Crystal, Symmetry, Theory, Remark, Result
MnRh2Pt6, C2/m, PBEsol, not the ground state, V/N 14.4 Å^3/atom
MoAu4, C2/m, MACE-MPA-0 (machine-learned potential), -, V/N 17.4 Å^3/atom
TaCo, Pmma, PBEsol, -, density of electronic states g(E) within roughly 0.4 eV on either side of the Fermi level 1.044 states/eV per atom
HfNbMoS6, "R3, No. 146", rVV10, not the ground state, density of electronic states g(E) within roughly 0.2 eV on either side of the Fermi level 0.576 states/eV per atom; spin polarisation near the Fermi level 4.90 %; second-order elastic constant C11 46.51 GPa; second-order elastic constant C12 71.81 GPa; second-order elastic constant C13 14.43 GPa; second-order elastic constant C33 53.04 GPa